TS geometry for migration of atomic nitrogen into the IrAl(110) surface terminated by both Al and Ir, 2.0 N atoms/nm², between its most stable site up to 2.15 Å deep and that 2.15 to 4.3 Å deep by rev-vdW-DF2 -> height of N above the clean surface's top atoms -2.44 Å, distance from N to the nearest Al 1.82 Å, distance from N to the nearest Ir 2.09 Å, Bader charge of N -1.52 e
stepped Rh(211) with one Rh atom at a depth of 0.7 Å replaced by N, N relaxes off the site by rev-vdW-DF2 (remark: metastable, as a structure with a displaced host atom lies over 1 eV lower) -> height of N above the clean surface's top atoms -0.29 Å, displacement of N from the lattice site 1.34 Å, distance from N to the nearest Rh 1.86 Å, Bader charge of N -0.65 e, largest displacement of a host atom 0.26 Å
nitrogen interstitial in the subsurface region of Ru(0001), 1.7 N atoms/nm², most stable site 2.15 to 4.3 Å deep by rev-vdW-DF2 -> height of N above the clean surface's top atoms -3.08 Å, distance from N to the nearest Ru 2.01 Å, Bader charge of N -1.03 e
nitrogen incorporated at one Si lattice site 5.6 Å beneath the ZrSi₂(021) surface (Si-terminated), axes c < a < b by rev-vdW-DF2 -> height of N above the clean surface's top atoms -6.03 Å, displacement of N from the lattice site 0.45 Å, distance from N to the nearest Si 1.92 Å, distance from N to the nearest Zr 2.32 Å, Bader charge of N -1.64 e, largest displacement of a host atom 0.29 Å
nitrogen interstitial in the subsurface region of Mo(110), 1.8 N atoms/nm², most stable site 2.15 to 4.3 Å deep by rev-vdW-DF2 -> height of N above the clean surface's top atoms -3.20 Å, distance from N to the nearest Mo 1.96 Å, Bader charge of N -1.45 e
single N-for-Si substitution 5.0 Å under the mixed Ni–Si termination of NiSi(010), axes b < a < c by rev-vdW-DF2 -> height of N above the clean surface's top atoms -5.09 Å, displacement of N from the lattice site 0.71 Å, distance from N to the nearest Si 1.93 Å, distance from N to the nearest Ni 1.96 Å, Bader charge of N -1.50 e, largest displacement of a host atom 0.38 Å
subsurface N_i in RuAl(100) (Al termination), the most weakly bound atom of an adsorbed layer of 9.8 N atoms/nm² (7 per cell), with the others left on the surface, most stable site up to 2.15 Å deep by rev-vdW-DF2 -> height of N above the clean surface's top atoms -1.12 Å, distance from N to the nearest Al 1.91 Å, distance from N to the nearest Ru 2.06 Å, distance from N to the nearest other N of the layer 2.52 Å, Bader charge of N -1.52 e
N in place of one Si atom in the top plane of the Mo/Si-terminated tetragonal MoSi2(110) surface, N relaxes off the site by rev-vdW-DF2 -> height of N above the clean surface's top atoms 0.09 Å, displacement of N from the lattice site 1.14 Å, distance from N to the nearest Si 1.74 Å, distance from N to the nearest Mo 2.16 Å, Bader charge of N -1.65 e, largest displacement of a host atom 0.33 Å
single N_Si defect 4.4 Å beneath the Si-terminated t-WSi₂(112) surface, N relaxes off the site by rev-vdW-DF2 -> height of N above the clean surface's top atoms -2.39 Å, displacement of N from the lattice site 2.08 Å, distance from N to the nearest Si 1.77 Å, Bader charge of N -1.71 e, largest displacement of a host atom 0.86 Å
nitrogen incorporated at one Si lattice site 1.9 Å beneath the PtSi(011) surface (Si-terminated), axes b < a < c, N relaxes off the site by rev-vdW-DF2 (remark: metastable, as a structure with a displaced host atom lies lower) -> height of N above the clean surface's top atoms 0.05 Å, displacement of N from the lattice site 2.15 Å, distance from N to the nearest Si 1.72 Å, distance from N to the nearest Pt 2.06 Å, Bader charge of N -1.26 e, largest displacement of a host atom 0.72 Å